| crystal | system | theory | remark | segregation energy from a substitutional site in bulk Si (negative if bound) [eV] |
|---|---|---|---|---|
| As substituting for Si at the Σ3 (112)[1-10] symmetric tilt grain boundary in diamond-cubic Si | substituting on the most open Si site, charge +1, one solute atom per 1.45 nm² | DFT-r2SCAN | not checked against measurements; no finite-size charge correction | 0.08 |